Calculated properties

ordered HgS<sub>0.25</sub>Se<sub>0.5</sub>Te<sub>0.25</sub> (Pmm2), 2 GPa by DFT-LDA => atomic volume 27.7 Å^3/atom
CaGe<sub>2</sub>P<sub>2</sub> (R-3m), under biaxial strain of +0.8% in the (0001) plane by r2SCAN-L => mean density of states in a window of roughly ±0.2 eV centred on E<sub>F</sub> 0.057 states/eV per atom
LiAlO<sub>2</sub> (lithium aluminum oxide) (P6<sub>3</sub>/mmc), 8 GPa by MS-B86bl => CBM effective mass 0.50 m₀
Co7Ag (P-6m2), +2.4% uniaxial strain along [11-20] by PBEsol+DMFT => largest paramagnetic-state d-shell local moment at long times 0.972 μB, max. d-shell μ<sub>inst</sub> 1.658 μB, quasi-particle mass in units of the bare band mass 2.623